Calculated properties

formula, case, method, remark, segregation energy from a substitutional site in bulk W (negative if bound) [eV]
"W(Cu) Σ3 (111)/[11̄0] symmetric tilt grain boundary, bcc W host with Cu at the boundary", "preferred interstitial site, areal solute density 1/0.70 nm⁻²", r2SCAN meta-GGA, this method missed its lab check, -1.49